1. amorphous SiO2 film surface with an areal OH density of 4.1/nm², reaction O-H* + Si2H6 → O-SiH2(SiH3)* + H2, 1.45 nm² cell, gas at 10 Pa: transition-state theory on ωB97M-V//r2SCAN+rVV10 (remark: not checked against measurements; one patch of a glass that a learned potential made; the slab has a lower form) log10 k_des (k_des in s⁻¹) for the gaseous product at 250 °C 12.4
2. non-crystalline InGaZnO4, O atom (bonded to 1 Ga and 2 Zn; to 2 Ga and 1 Zn without the defect; 1.70 Å from the defect) at an O vacancy holding one H (charge +1; as H on metal; the missing O was bonded to 2 Ga and 2 Zn; nearest metals Zn at 1.7 Å, Ga at 1.7 Å, Ga at 2.3 Å, Zn at 2.6 Å and Zn at 3.6 Å): LAK on r2SCAN geometries (remark: such values missed their lab check; a learned potential made the glass) ¹⁷O quadrupole coupling C_Q (eQV_zz/h) 3.68 MHz